compound & case & theory & absolute HOMO level on the vacuum scale, atom side [eV] & E$_{LUMO}$ − E$_{vac}$ (atom side) [eV] \\
\hline
one Cr atom on free-standing monolayer 1H-MoSe2 with O in place of one Se of the upper face & where it lands from above, in a periodic sheet of 81 atoms & HSE06+rVV10 on r²SCAN+rVV10 geometries & -4.21 & -3.82 \\